Computed values

the dissociation of adsorbed CH$_{2}$CCC into adsorbed CHCCC and H on Ru(0001) was studied in rev-vdW-DF2 (remark: not checked against measurements), where its reaction energy E$_{rxn}$, non-interacting separate adsorbates equals -0.12 eV. The reaction O-H* + RuCpEt(CO)2 → O-Ru(C5H5)(CO)2* + C2H6 (RuCpEt(CO)2 = dicarbonyl(cyclopentadienyl)(ethyl)ruthenium) at a full inhibitor layer of bis(dimethylamino)dimethylsilane (bound by SiMe2(NMe2)2 + H* → SiC4H12N* + C2H7N; 0.7 per nm²) on methylated a-SiO$_{2}$ representing SiOCH, with surface densities of 2.8 nm⁻² for Si-CH$_{3}$ and 1.4 nm⁻² for OH (1.45 nm² cell) was studied in ωB97M-V//r2SCAN+rVV10 (remark: not checked against measurements; one patch of a glass that a learned potential made; the slab may have a lower form), where its reaction energy to the adsorbed products, relative to the separated reactants equals -0.38 eV. the reaction Ir(cyclo[CCH2CH2CHCHCH2CH2CH])(EtCp)* → Ir(EtCp)* + cyclo[CCH2CH2CHCHCH2CH2CH]* on Ir(211) was studied in r2SCAN+rVV10//rev-vdW-DF2 (remark: this method puts whole depositions too far uphill), where its reaction energy E$_{rxn}$, non-interacting separate adsorbates equals -0.54 eV. Within r2SCAN on r2SCAN+rVV10 geometries, the reaction Si-O + H2 → Si-H + H-O of one molecule with one Si-O bond in silicon oxycarbide (amorphous, 9 at% C, 0 at% H, model formula Si$_{42}$C$_{10}$O$_{64}$) (at one 1.7 Å bond picked for a low transition state, with the attacked Si bonded to 3 O and 1 C, and the leaving O to 2 Si at an angle of 125° to the bond) (remark: the same calculation in r2SCAN+rVV10 missed its lab check on reaction energies; the glass is a bond-switching model) is found to have a reaction energy ΔE referenced to the isolated molecule and the bare glass, negative if favorable of -0.31 eV. Within r2SCAN+rVV10//rev-vdW-DF2, splitting of chemisorbed NbI$_{4}$ into adsorbed NbI$_{3}$ and an iodine adatom on Si-terminated NbSi$_{2}$(10$\bar{1}$2) (remark: this method puts whole depositions too far uphill; the surface itself rearranges) is found to have a reaction energy E$_{rxn}$, non-interacting separate adsorbates of -0.34 eV. The reaction Si-O + H2O → Si-OH + H-O of one molecule with one Si-O bond in glassy SiO_x at x = 1.75 (Si$_{40}$O$_{70}$ structural model) (mean over 3 typical bonds) was studied in rev-vdW-DF2 on r2SCAN+rVV10 geometries (remark: the same calculation in r2SCAN+rVV10 missed its lab check on reaction energies; the glass is a bond-switching model), where its reaction energy ΔE referenced to the isolated molecule and the bare glass, negative if favorable equals 0.71 eV. Within rev-vdW-DF2, the Langmuir-Hinshelwood step hfac* + N$_{2}$H$_{4}$* → Hhfac* + NH$_{2}$NH* on Rh(211) (Hhfac: hexafluoroacetylacetone (enol), hfac: hexafluoroacetylacetonate) (remark: not checked against measurements) is found to have a reaction energy E$_{rxn}$, non-interacting separate adsorbates of -0.22 eV. the surface dissociation step Hf(NH$_{2}$)Cl$_{3}$* + * → Hf(NH$_{2}$)Cl$_{2}$* + Cl* on Hf/N-terminated HfN(100) was studied in r2SCAN+rVV10//rev-vdW-DF2 (remark: this method puts whole depositions too far uphill; the program warned about an electronic state), where its reaction energy E$_{rxn}$, non-interacting separate adsorbates equals 0.71 eV. The reaction Ru(PhEt)(Et-chd) → Ru(PhEt)* + Et-chd* (Ru(PhEt)(Et-chd) = (1-ethyl-1,4-cyclohexadiene)(ethylbenzene)ruthenium) at a full inhibitor layer of bis(dimethylamino)dimethylsilane (bound by SiMe2(NMe2)2 → SiC4H12N* + C2H6N*; 1.1 per nm²), less one molecule per cell, on pristine (100) surface of TiN (1.78 nm² cell) was studied in r2SCAN+rVV10 (remark: not checked against measurements), where its reaction energy to the adsorbed products, relative to the separated reactants equals -2.07 eV. Within rev-vdW-DF2//r2SCAN+rVV10, the reaction EtOH → C2H5O* + H* (by C-H scission; EtOH = ethanol) on bare Pt(111) (1.07 nm² cell) (remark: not checked against measurements; its electronic state is in doubt) is found to have a reaction energy from the separated reactants to the adsorbed products, with the surface annealed of -0.94 eV. The reaction SiH3* → SiH2* + H* (decomposition of an adsorbed fragment; the group's H moves to a surface Si atom that is three or more bonds from its site, and its Si atom bonds to a surface Si atom that is two bonds from its site) at the two atoms of one dimer (Ge-SiH3 and Ge-H) on otherwise clean Si(001)-(2×1) surface (2.36 nm² cell) was studied in HSE06-D3(BJ)//r2SCAN+rVV10 (remark: not checked against measurements; a bare dimer is flat rather than buckled in some state), where its energy of the products relative to the reactants equals -0.59 eV and its reaction energy to the product at the most stable site found equals -0.87 eV. Within rev-vdW-DF2, splitting of chemisorbed C$_{2}$H$_{5}$ into adsorbed CH$_{3}$CH and a hydrogen adatom on Si-terminated TaSi$_{2}$(10$\bar{1}$2) (remark: not checked against measurements) is found to have a reaction energy E$_{rxn}$, non-interacting separate adsorbates of 0.21 eV. the reaction CCCCC* → CCC* + C2* on Al-terminated γ-TiAl(110) was studied in RPBE//rev-vdW-DF2 (remark: not checked against measurements), where its reaction energy E$_{rxn}$, non-interacting separate adsorbates equals 0.25 eV. the surface reaction NH$_{3}$* + Cl* ⟶ NH$_{2}$* + HCl* on the W(110) slab was studied in optB88-vdW//rev-vdW-DF2 (remark: not checked against measurements), where its reaction energy E$_{rxn}$, non-interacting separate adsorbates equals 1.48 eV. the dissociation of adsorbed SiCl$_{2}$CH$_{2}$CHCH$_{2}$ into adsorbed CH$_{2}$CHCH$_{2}$ and SiCl$_{2}$ on the Si-terminated CoSi$_{2}$(111) surface was studied in RPBE//rev-vdW-DF2 (remark: not checked against measurements), where its reaction energy E$_{rxn}$, non-interacting separate adsorbates equals 0.09 eV. The ligand transfer F* + Si(CH3)4 → CH3* + SiF(CH3)3, which hands CH3 to a top La atom (originally bonded to 9 F) on LaF$_{3}$(0001) (1.33 nm² cell) was studied in r2SCAN+rVV10 (remark: not checked against measurements; other bonds change too), where its reaction energy at infinite separation of both reactants and products equals 1.35 eV and its reaction energy to the adsorbed products, referenced to the separated reactants, excluding desorption equals 1.31 eV. The reaction [C4H9O3P]H* + MoCl5 → [C4H9O3P]MoCl4* + HCl at a full inhibitor layer of butylphosphonic acid (bound by BuPO3H2 + OH* → PC4H10O3* + H2O; 4.7 per nm²), less one molecule per cell, on a-Ta$_{2}$O$_{5}$ slab with 4.7 surface OH per nm² (1.27 nm² cell) was studied in rev-vdW-DF2//r2SCAN+rVV10 (remark: not checked against measurements; a chelated product may be lower; one patch of a glass that a learned potential made; the reference layer relaxed to a lower form; the separated products may be too high; the slab has a lower form), where its reaction energy including product desorption, relative to the separated reactants equals -0.08 eV. splitting of chemisorbed MoOCl$_{4}$ into adsorbed MoCl$_{4}$ and an oxygen adatom on Si-terminated Mo$_{3}$Si(110) was studied in rev-vdW-DF2 (remark: this method puts whole depositions too far uphill), where its reaction energy E$_{rxn}$, non-interacting separate adsorbates equals -0.13 eV. Within optB88-vdW//rev-vdW-DF2, the reaction MoOCl4* + Al* → MoOCl3* + AlCl* on Mo(321) (remark: this method puts whole depositions too far uphill) is found to have a reaction energy E$_{rxn}$, non-interacting separate adsorbates of -1.15 eV. Within RPBE//rev-vdW-DF2, cleavage of adsorbed cyclo[CH(SiI$_{2}$)CHCHCHCH] into adsorbed cyclopentadienyl and adsorbed SiI$_{2}$ on the mixed Ni/Si-terminated NiSi(111) surface (remark: not checked against measurements; the surface itself rearranges; a bond is so stretched that an adsorbate may be little more than its pieces) is found to have a reaction energy E$_{rxn}$, non-interacting separate adsorbates of -0.48 eV. The reaction H(g) + SiH2Cl* → SiH2* + HCl(g) (abstraction by a radical) at a surface C atom at a step's edge on otherwise H-covered 4H-SiC(0001) with bilayer steps (a neighbouring C bears H, 2.62 nm² cell) was studied in RPBE//r2SCAN+rVV10 (remark: not checked against measurements; other bonds change too), where its E$_{rxn}$ (separated products vs. separated reactants) equals -0.49 eV. Within RPBE//r2SCAN+rVV10, the etch step (*NH)2(*O)SiF + HF(g) + NH3(g) → (*NH)(*O)SiF2 + *NH2 + NH3(g) (HF breaking the Si-N back bond, with NH3 as the proton's relay) on amorphous Si$_{2}$N$_{2}$O with 1.7 × 10¹⁴ NH$_{2}$/cm², 3.4 × 10¹⁴ OH/cm² and 3.4 × 10¹⁴ NH/cm² (at the Si that starts bonded to F at 1.59, O at 1.64, N at 1.69 and N at 1.71 Å, whose 1.71 Å bond breaks, 1.18 nm² cell) (remark: not checked against measurements; its edge-sharing tetrahedra may be unusually reactive; one patch of a glass that a learned potential made; one site of one small amorphous model; the surface is metastable, as it has a lower form) is found to have an energy of reaction for infinitely separated reactants and products of -0.73 eV, an E(adsorbed products) − E(separated reactants) of -0.83 eV and a desorption energy of the gas-phase product of 0.09 eV. the surface reaction CH$_{3}$CH(C)NCHC* + O* ⟶ CH$_{3}$C(C)NCHC* + OH* on the Ni(111) slab was studied in optB88-vdW//rev-vdW-DF2 (remark: not checked against measurements), where its reaction energy E$_{rxn}$, non-interacting separate adsorbates equals -0.26 eV. Within r2SCAN+rVV10, the etch step *TiCl2 + *Cl → TiCl3(g) (the Ti is an adatom, and takes Cl from the terrace) on Ti(0001) with 5.1 Cl per nm² on its terrace (1.19 nm² cell) (remark: not checked against measurements; r2SCAN+rVV10's magnetism here may be an artefact; the open-shell product is less sure) is found to have a ΔE$_{rxn}$ including desorption of the products of 4.91 eV. The reaction O-H* + O-Hf(NMe2)3* → (O)2Hf(NMe2)2* + HNMe2 (later ligand exchange; following O-H* + Hf(NMe2)4 → O-Hf(NMe2)3* + HNMe2; the grafted Hf is bonded to one O and one OH of the surface) on amorphous HfO$_{2}$ with an areal OH density of 6.7 groups/nm² (1.19 nm² cell) was studied in ωB97M-V//r2SCAN+rVV10 (remark: not checked against measurements; one patch of a glass that a learned potential made), where its overall reaction energy, products separated equals -0.15 eV, its best-site reaction energy, products separated equals -0.21 eV, its pre-desorption reaction energy (to adsorbed products) equals -0.85 eV and its product desorption energy equals 0.70 eV. Al–F bond cleavage (Al(N(CH$_{3}$)$_{2}$)3F* → Al(N(CH$_{3}$)$_{2}$)3* + F*) on the Al/Rh termination of RhAl(110) was studied in rev-vdW-DF2 (remark: this method puts whole depositions too far uphill), where its reaction energy E$_{rxn}$, non-interacting separate adsorbates equals 0.41 eV. Within RPBE//r2SCAN+rVV10, the reaction H* + H* → H2(g) (recombinative desorption) at two bonded surface atoms (Ga-H and N-H) on +3.0% in-plane-strained GaN(10$\bar{1}$0) with no spectator adsorbates (1.40 nm² cell) (remark: not checked against measurements) is found to have an overall reaction energy, products separated of 1.53 eV, a pre-desorption reaction energy (to adsorbed products) of 1.57 eV and a product desorption energy of -0.04 eV. The reaction Si-N + H2S → Si-SH + H-N of one molecule with one Si-N bond in amorphous SiN:H containing 20 at.% hydrogen (modeled as Si$_{44}$N$_{62}$H$_{26}$) (lowest found in a search over such bonds) was studied in rev-vdW-DF2 on r2SCAN+rVV10 geometries (remark: the same calculation in r2SCAN+rVV10 missed its lab check on reaction energies; the glass is a bond-switching model; includes a lasting rearrangement of the glass), where its reaction energy ΔE referenced to the isolated molecule and the bare glass, negative if favorable equals -0.83 eV. The etch step *Al + *OH + HBr(g) → *Al-Br + H2O(g) (HBr turning OH into H2O) on amorphous Al$_{2}$O$_{3}$ surface bearing 7.2 OH per square nanometre (1.11 nm² cell) was studied in rev-vdW-DF2//r2SCAN+rVV10 (remark: not checked against measurements; one patch of a glass that a learned potential made; other bonds change too; the surface is metastable, as it has a lower form), where its reaction energy at infinite separation of both reactants and products equals -0.14 eV and its reaction energy to the adsorbed products, referenced to the separated reactants, excluding desorption equals -0.62 eV. The reaction Ti(NMe2)4 → Ti(NMe2)3* + NMe2* (Ti(NMe2)4 = tetrakis(dimethylamido)titanium) on bare cobalt(0001) (0.84 nm² cell) was studied in optB88-vdW//r2SCAN+rVV10 (remark: not checked against measurements), where its reaction energy to the adsorbed products, relative to the separated reactants equals -1.93 eV. splitting of chemisorbed CH$_{2}$CCH$_{2}$ into adsorbed CH$_{2}$CCH and a hydrogen adatom on Al-terminated RuAl(100) was studied in r2SCAN+rVV10//rev-vdW-DF2 (remark: not checked against measurements), where its reaction energy E$_{rxn}$, non-interacting separate adsorbates equals 0.34 eV. Within r2SCAN+rVV10//rev-vdW-DF2, the reaction BC* → B* + C* on Al/Ni-terminated NiAl(110) (remark: not checked against measurements) is found to have a reaction energy E$_{rxn}$, non-interacting separate adsorbates of -0.11 eV.